Calculated properties

Cu2GaTe4Zn (space group Aem2) | r2SCAN+SOC (remark: doubtful: it includes the strain energy of another functional's geometry) | formation energy: -0.31 eV per atom
Zr3NbGa2C2 (space group P-3m1), P-3m1 order with 17% unlike pairs | OFR2 (remark: doubtful: it includes the strain energy of another functional's geometry) | formation energy: -0.78 eV per atom
SnCd2S2Se (space group I4mm), +1.5% biaxial strain in the (110) plane, other dimensions held | r2SCAN | density of states within about 0.2 eV of the Fermi level: 0.121 states/eV per atom | energy relative to the unstrained cell: 4.077 meV/atom | mean in-plane stress, positive in tension: 2.070 GPa
Ba2SrS3 (space group P-3m1) | PBEsol | bulk modulus: 48 GPa
Fe5Ni7 (space group C2/m) | MEAM (force field) | bulk modulus: 175 GPa
Mo9Ta2 (space group C2/m), +1.5% [001]/[010] shear strain | LDA | density of states within about 0.4 eV of the Fermi level: 0.536 states/eV per atom
Rb2N2F (space group C2/m) | r2SCAN | shortest distance from Rb to its first shell of neighbours: 2.815 Å | longest distance from Rb to its first shell of neighbours: 3.177 Å
O2Ta (space group I4_1/amd) | HSE06 (remark: doubtful: it includes the strain energy of another functional's geometry) | energy relative to the rutile structure: 31.04 meV/atom
O2Sr (space group I4/mmm), under uniaxial strain of +2% in the [100] direction, other dimensions fixed | r2SCAN+SOC | energy relative to the unstrained cell: 2.965 meV/atom | uniaxial stress, positive in tension: 3.374 GPa
Al4Cu2Fe (space group R3m) | PBEsol | volume: 13.6 Å³ per atom
CoNi2PtSi4 (space group Amm2), Amm2 atomic arrangement with 60% mixed pairs | HSE06 (remark: doubtful: it includes the strain energy of another functional's geometry) | formation energy: -0.30 eV per atom
AsF3O4Sn3 (space group R3) | HSE06 | calculated band gap: 4.29 eV
H2HfSe2 (space group C2/m) | rev-vdW-DF2 (remark: doubtful) | mean electron effective mass: 0.44 electron masses
Ti2VS2Se4 (space group P3m1) | sX-LDA | largest spin moment on one atom: 1.968 μB
F6MgSrZn (space group P312), (0001) in-plane biaxial strain of +0.5% | HSE06 | lattice constant a: 5.333 Å | lattice constant c: 5.178 Å | density: 3.793 g/cm³ | mean distance to the nearest neighbour: 2.051 Å | shortest distance from Mg to its first shell of neighbours: 1.993 Å | longest distance from Mg to its first shell of neighbours: 1.993 Å
In5N4P (space group R3m) | PET-MAD-S 1.6 (machine-learned potential) (remark: without LO-TO splitting) | highest zone-center phonon frequency: 579 cm⁻¹
LuAgP2 (space group P4/nmm) | PBEsol | formation energy: -0.73 eV per atom
zinc-blende HgTe, (110) in-plane biaxial strain of -3% | r2SCAN-L | energy relative to the unstrained cell: 11.43 meV/atom | mean in-plane stress, positive in tension: -1.661 GPa
InSe (space group I4/mmm), (110) biaxial strain, ε∥ = -3%, ε⊥ = 0 | r2SCAN | mean distance to the nearest neighbour: 2.605 Å | shortest distance from In to its first shell of neighbours: 2.605 Å | longest distance from In to its first shell of neighbours: 2.960 Å
CdSn5O6, sheet | WC | calculated smallest direct gap: 1.577 eV
CuRuSr2Zn6 (space group C2/m), (001) in-plane biaxial strain of +1% | PBEsol | density of states within about 0.2 eV of the Fermi level: 0.493 states/eV per atom | energy relative to the unstrained cell: 0.950 meV/atom | mean in-plane stress, positive in tension: 0.755 GPa
Al2SeS (space group P-6m2) | LDA | volume: 22.4 Å³ per atom
Co3Mn2NiPd2 (space group P-4m2) | v2-sregTM | density of states within about 0.2 eV of the Fermi level: 0.819 states/eV per atom | spin polarisation near the Fermi level: -55.98 % | largest spin moment on one atom: 3.642 μB
CGeZr2 (space group P6_3/mmc), fixed Zr2PbC cell | r2SCAN+SOC | density of states within about 0.2 eV of the Fermi level: 0.439 states/eV per atom
Al2CaTe4 (space group I422), (110) biaxial strain, ε∥ = +3%, ε⊥ = 0 | HSE06 | mean distance to the nearest neighbour: 2.764 Å | shortest distance from Te to its first shell of neighbours: 2.640 Å | longest distance from Te to its first shell of neighbours: 2.650 Å
C18H12IN3O3 (space group P-1) | rVV10 | volume: 10.4 Å³ per atom
CoGe4Hf4Ni3 (space group I-42m) | PET-OMat-S (machine-learned potential) | elastic constant C44: 80.77 GPa | Poisson's ratio (Hill average): 0.277 | longitudinal speed of sound in a polycrystal: 4.797 km/s | transverse speed of sound in a polycrystal: 2.663 km/s | elastic Debye temperature: 353.2 K
Pb4ZnS3Se2 (space group I4mm) | HSE06 | calculated smallest direct gap: 1.514 eV
AsS (space group P63/mmc), at 4.5 GPa | r2SCAN (remark: doubtful) | mean Fermi velocity: 9.853 10⁵ m/s
Mg2RuH6 (space group Fm-3m) | r2SCAN-L | calculated smallest direct gap: 3.265 eV
C10H8Br2Cl2N2Pd (space group P-1) | rVV10 | formation energy: -0.18 eV per atom
SnTi3 (space group Cmcm), (001) in-plane biaxial strain of -1.5% | OFR2 | density of states within about 0.2 eV of the Fermi level: 0.943 states/eV per atom | energy relative to the unstrained cell: 6.763 meV/atom | mean in-plane stress, positive in tension: -4.049 GPa